Simulation summary

When a surface Ta atom (bonded to 5 O, and to Cl of the adsorbate; 1.9 Å below the adsorbate-free surface's top heavy atom) beside reacted SiH2Cl2 (split into ClH2Si (on O) and Cl (on Ta)) on amorphous Ta2O5 bearing 4.7 OH groups per square nanometer (adsorbate coverage of 0.79 per nm²) is calculated with r²SCAN ΔSCF on r²SCAN+rVV10 geometries (remark: its lab check passed, but had no case like this; one small patch, and a learned potential made the glass; the surface is metastable, as it has a lower form; its calibration, in a metal, may not carry over; other products may be lower; less sure for a transition metal in a compound), the Ta 4f7/2 binding energy (referenced to the vacuum level of the adsorbate-free surface, calibrated to one measured line) is 30.94 eV.
We ran G0W0@ωB97X-D3(BJ)//ωB97X-D3(BJ) on gaseous InFI (name: fluoroiodoindium) (remark: not checked against measurements) and found that its binding energy of the occupied level numbered 1 from the HOMO, degenerate sets counted once is 9.0 eV, its binding energy of the occupied level numbered 2 from the HOMO, degenerate sets counted once is 10.2 eV, its binding energy of the occupied level numbered 3 from the HOMO, degenerate sets counted once is 11.7 eV, its binding energy of the occupied level numbered 4 from the HOMO, degenerate sets counted once is 12.5 eV, its binding energy of the occupied level numbered 5 from the HOMO, degenerate sets counted once is 13.4 eV and its binding energy of the occupied level numbered 6 from the HOMO, degenerate sets counted once is 14.4 eV.
We ran HSE on a substitutional Mg impurity at the Zn site adjacent to an O vacancy defect in wurtzite ZnO (spin magnetic moments of 1 and 0 μB in charge states +1 and 0, respectively) (remark: one charge is never the lowest (negative U); the pair isn't bound at some charges; such energies were too low in their lab check) and found that its vertical photoionization energy for electron emission from charge state 0 is 2.14 eV and its E_em^vert (h⁺ capture, initial q = 0) is 0.40 eV.
We ran GGA-PBEsol on Mn replacing Ti at the (113) twin boundary of C54-type TiSi2 (1.4 at./nm² of solute, a < b < c) (remark: the functionals differ on the solute's moment) and found that its μ(Mn solute) is 0.00 Bohr magnetons.